Simulation summary

binary-encounter-Bethe (BEB) theory on G0W0 levels//ωB97X-D3(BJ) predicts that gaseous Zr(NHMe)4 (name: tetrakis(methylamido)zirconium) (remark: not checked against measurements) has a total electron-impact ionization cross section at 10 eV of 1.05 Å², a total electron-impact ionization cross section at 12 eV of 2.63 Å², a total electron-impact ionization cross section at 15 eV of 5.77 Å², a total electron-impact ionization cross section at 20 eV of 12.2 Å², a total electron-impact ionization cross section at 30 eV of 21.0 Å² and a total electron-impact ionization cross section at 50 eV of 28.0 Å². HSE06 on r2SCAN geometries gives an O atom (bonded to 1 In and 3 Zn; 2.73 Å from the defect) at interstitial H (charge -1; as H on metal; nearest metals Zn at 1.7 Å, In at 1.9 Å, Zn at 2.2 Å, Zn at 3.3 Å and Zn at 3.3 Å) in amorphous multicomponent oxide with In, Ga and Zn cations in a mole ratio of 5:1:6 (remark: such values missed their lab check; a learned potential made the glass; usually not the lowest form at this charge) a nuclear quadrupole coupling constant C_Q of ¹⁷O of -2.21 MHz. r2SCAN+rVV10 predicts that the etch step (*Ge)2(*GeH)Si(OH) + HF(g) + HF(g) → (*Ge)(*GeH)SiF(OH) + *GeH + HF(g) (HF breaking the Si-Ge back bond, with a second HF as the proton's relay) on slab of Si0.5Ge0.5(100) with OH and H bonded to the Si and Ge atoms of each dimer, respectively, on alternating sides of the row (reacting Si: initial d(Si-O) = 1.66 Å, d(Si-Ge) = 2.39, 2.39, 2.46 Å, 2.39 Å bond broken, 1.22 nm² supercell) (remark: one random arrangement of the alloy) has a ΔZPE‡ (relative to the adsorbed state) of -0.18 eV, a zero-point energy correction to the TS energy with respect to the isolated reactants of 0.00 eV, a ZPVE correction to ΔE_coads of the two molecules in the pre-reaction state of 0.17 eV and a ZPE contribution to the overall reaction energy (reactants and products both separated) of 0.03 eV. r2SCAN+rVV10 gives the reaction W-O + H2S → W-SH + H-O of one molecule with one W-O bond in amorphous phase of WO3 (at one 1.7 Å bond picked for a low product, with the attacked W bonded to 4 O, and the leaving O to 1 W, with the molecule beside it, before it reacts) (remark: a learned potential made the glass; other bonds change too; its cells are open ones, with large voids) an interatomic distance from the attacked W center to the leaving-group O of 1.71 Å, a W···S separation of the attacked centre and the guest molecule's S of 2.66 Å, a S(molecule)–H(transferred) distance of 1.35 Å and an interatomic distance between the departing O and the migrating H of 2.67 Å.